Calculated properties

formula & symmetry & method & formation energy [eV per atom] \\
\hline
PrErFeSi2 & C2/m & DFT-PBE & -0.61 \\